DFT results

MgCl<sub>2</sub> (magnesium chloride), atomically thin sheet, bilayer, parallel stacking, Cl over Mg / HSEsol / computed band gap: 7.19 eV